{"compound": "AuInS2", "space_group": "I-42d", "system": "on the lattice of AgInS2", "method": "DFT-r2SCAN", "computed band gap [eV]": 0.00}